Calculated properties

[r²SCAN+rVV10] Sn2SeTe, two-dimensional structure: computed minimum vertical band gap = 0.800 eV